Simulation summary

With GGA-PBEsol, we obtain for Na2MgZrSeS3 [#6] a mean distance d_avg of the 6 nearest atoms from the Na site of 2.877 Å.